compound	symmetry	system	theory	result
rubidium lithium cadmium selenide RbLiCdSe<sub>2</sub>	I-4m2, tetragonal	-	PBEsol on HSE06 bands + spin-orbit coupling	electron mobility (directional average, 300 K) 125.8 cm²/(V s); basal-plane component of the electron mobility tensor at 300 K 129.0 cm²/(V s); c-axis component of the electron mobility tensor at 300 K 119.4 cm²/(V s)
ZrOSe	P4/nmm, tetragonal	-	PBEsol on HSE06 bands + spin-orbit coupling	electron mobility (directional average, 300 K) 203.7 cm²/(V s); basal-plane component of the electron mobility tensor at 300 K 237.7 cm²/(V s); c-axis component of the electron mobility tensor at 300 K 135.7 cm²/(V s); orientation-averaged mobility of holes at 300 K 174.8 cm²/(V s); mobility of holes parallel to the basal plane at T = 300 K 210.4 cm²/(V s); 300 K hole mobility along the crystallographic c axis 103.6 cm²/(V s)
Cd<sub>2</sub>SSe	R3m, rhombohedral	-1.5% equibiaxial strain in (0001)	PBEsol on HSE06 bands + spin-orbit coupling	electron mobility (directional average, 300 K) 557.2 cm²/(V s); average in-plane electron mobility at 300 K (strain plane) 551.4 cm²/(V s); out-of-plane electron mobility at 300 K under in-plane strain 568.7 cm²/(V s); orientation-averaged mobility of holes at 300 K 59.18 cm²/(V s); average μ<sub>h</sub> in the strain plane at 300 K 79.47 cm²/(V s); μ<sub>h</sub>,⊥ (⊥ to strained plane, T = 300 K) 18.58 cm²/(V s)
magnesium zinc oxide MgZnO<sub>2</sub>	P6<sub>3</sub>mc, hexagonal	at a pressure of 6 GPa	PBEsol on HSE06 bands + spin-orbit coupling	electron mobility (directional average, 300 K) 220.2 cm²/(V s); basal-plane component of the electron mobility tensor at 300 K 241.5 cm²/(V s); c-axis component of the electron mobility tensor at 300 K 177.7 cm²/(V s)